When an O dangling bond on an O with a single Hf neighbor near the interface of amorphous HfO2 on single-layer WSe2 (a-HfO2 side of interface 1, d = 1.3 Å) is calculated with TASK (remark: one site in one model; one charge is only metastable; the same calculation in HSE06 missed its lab check), the transition level above valence band of monolayer WSe2 (+1/-1) is -0.11 eV and the transition level above valence band of monolayer WSe2 (0/-1) is -0.43 eV.